DFT results

Within HISS, interstitial H near the interface of orthorhombic Hf0.5Zr0.5O2(100) on amorphous SiO2 (2.3 Å into the orthorhombic Hf0.5Zr0.5O2 from interface 1, bonded to 1 O at charge +1, bonded to 1 Si at charge -1) (remark: one site in one model; shallow levels aren't counted; its depth differs with its charge) is found to have a stable charge with the Fermi level at the VBM of orthorhombic Hf0.5Zr0.5O2 of 1 e and a stable charge with the Fermi level at the CBM of orthorhombic Hf0.5Zr0.5O2 of -1 e.